Simulation summary

[Zn(C₂H₆O₇P₂)(H₂O)₄] in water, octahedral, singlet, ligand bound by 2 phosphoryl O, protonated at alcohol O and phosphoryl O ×2; ligand, in any protonation state: 1-hydroxyethane-1,1-diphosphonate / ωB97M-V/SMD//B3LYP-D4 with no outer waters / ΔG_solv (implicit solvent): -208.0 kJ/mol / dipole moment μ: 12.86 D